Simulation summary

compound & case & theory & interatomic distance from palladium to the nitrogen atom of the leaving ligand in the reactant [Å] & total Mayer-Wiberg bond order to the leaving ligand & net charge on the dissociating ligand in the undissociated reactant from Bader analysis [e] & electronic bond dissociation energy without fragment relaxation [kJ mol⁻¹] \\
\hline
gas-phase reaction Pd(nacnac)2 → Pd(nacnac) + nacnac & nacnac: N,N'-dimethyl-2,4-pentanediiminato & PBE0-D3(BJ) & 2.040 & 0.86 & -0.40 & 377 \\